{"compound": "TiN(111), with a full layer of NH in the places of the next N", "system": "surface N atom (bonded to H and 3 Ti, and to Hf of the adsorbate; donating an H bond to Cl; 0.1 Å above the adsorbate-free surface's top heavy atom; one of 2 alike) beside intact adsorbed HfCl4, coverage 1.08 per nm²", "method": "r²SCAN+rVV10", "remark": "an idealized termination", "bond length N-H [Å]": 1.03, "shortest bond length N-Ti [Å]": 2.07, "longest bond length N-Ti [Å]": 2.20, "bond length N-Hf (to the adsorbate) [Å]": 2.28, "hydrogen-bond length from H to its acceptor (donated to Cl) [Å]": 2.29}